First-principles data

When Zn2Cd4SeTe5 in Pmm2 (+0.8% biaxial strain in the (010) plane) is calculated with PBE0@PBE, the computed band gap is 2.03 eV.

When Ga3B3N5As in P3m1 is calculated with PET-OMat-S (machine-learned potential) (remark: doubtful: it includes the strain energy of another functional's geometry), the energy of formation is -0.38 eV per atom.